Simulation summary

Formula  Symmetry  Case  Method  Remark  Result
ferroelectric lithium metatantalate  -  chlorine interstitial, at the chemical-potential limit giving the lowest formation energy, Δμ(Cl) = -1.2 eV (elemental reference)  r2SCAN with HSE06 band edges  a lower state may be missing; the guest may have taken a host atom's site; an unsure finite-size correction; not checked against measurements  formation energy (charge +5, Fermi level at VBM) -3.40 eV
hafnium zirconate  P-1  substitutional potassium impurity at the zirconium site, ordered alloy, at the chemical-potential limit that minimizes the defect formation energy, μ_K = -2.19 eV and μ_Zr = -9.04 eV referenced to the elements  r2SCAN with HSE06 band edges + a polaron self-interaction correction  not checked against measurements  formation energy (charge -2, Fermi level at VBM) 8.56 eV
orthorhombic tritantalum pentanitride  -  substitutional lead impurity at the tantalum site, site 8f (6 N, ⟨d⟩ = 2.09 Å), Δμ(Pb) = 0 eV, Δμ(Ta) = -1.68 eV  r2SCAN with HSE06 band edges  not checked against measurements  formation energy (charge +3, Fermi level at VBM) 3.43 eV; formation energy (charge +2, Fermi level at VBM) 4.75 eV; formation energy (charge -1, Fermi level at VBM) 7.25 eV; formation energy (charge -2, Fermi level at VBM) 9.46 eV; formation energy (charge -3, Fermi level at VBM) 11.51 eV; defect formation enthalpy with the Fermi energy at midgap 6.12 eV
c-boron monophosphide  -  substitutional lead impurity at the boron site, under the most favourable growth conditions for the dopant, Δμ_Pb = -0.04 eV and Δμ_B = -0.91 eV relative to the elemental phases  r2SCAN with HSE06 band edges  not converged with the cell's size; not checked against measurements  formation energy (charge +1, Fermi level at VBM) 4.64 eV; formation energy (charge 0, Fermi level at VBM) 6.49 eV; defect formation enthalpy with the Fermi energy at midgap 5.62 eV
GaAl7N8  Cm  Ba on Al's site, an ordered alloy, on the 2a site with 4 N neighbours at a mean 1.90 Å, in the growth that favours it most, with chemical potentials relative to the elements of -1.44 eV for Ba and -2.23 eV for Al  r2SCAN with HSE06 band edges + a polaron self-interaction correction  not converged with the cell's size; not checked against measurements  formation energy (charge 0, Fermi level at VBM) 6.65 eV
Zn4SeS3  P-43m  cobalt interstitial, ordered phase of the alloy, optimal growth conditions for incorporation, Co chemical potential 0 eV relative to its elemental reference  r2SCAN with HSE06 band edges  a lower state may be missing; not checked against measurements  formation energy (charge +2, Fermi level at VBM) -0.33 eV; formation energy (charge +1, Fermi level at VBM) 0.29 eV; formation energy (charge 0, Fermi level at VBM) 3.01 eV; formation energy (charge -1, Fermi level at VBM) 6.11 eV; formation energy (charge -2, Fermi level at VBM) 9.59 eV; defect formation enthalpy with the Fermi energy at midgap 1.81 eV
lead zirconate titanate 50/50  R3m  substitutional palladium impurity at the zirconium site, under the most favourable growth conditions for the dopant, Δμ_Pd = -0.15 eV and Δμ_Zr = -9.04 eV relative to the elemental phases  r2SCAN with HSE06 band edges  not checked against measurements  formation energy (charge 0, Fermi level at VBM) 0.88 eV; formation energy (charge -1, Fermi level at VBM) 2.72 eV; formation energy (charge -2, Fermi level at VBM) 4.49 eV; formation energy (charge -3, Fermi level at VBM) 6.85 eV; formation energy (charge -4, Fermi level at VBM) 9.07 eV; defect formation enthalpy with the Fermi energy at midgap 0.61 eV
MgZnO2  Pmc21  substitutional rhenium impurity at the magnesium site, chemically ordered alloy, elemental reservoirs (Δμi = 0 for all species)  HSE06 hybrid DFT  a hybrid suits this metal reservoir poorly; not checked against measurements  formation energy (charge 0, Fermi level at VBM) 7.66 eV